Simulation summary

| crystal | case | theory | remark | spin moment change Δms of the FM slab on coating [μB per molecule] |
|---|---|---|---|---|
| clean Ni(111) | ordered monolayer of C6H6O (R-OH → RO* + ½ H2, R = phenyl), 3.21 molecules per nm², 1 per cell | rev-vdW-DF2 | not checked against measurements; uncertain by about 0.2 μB | -0.5 |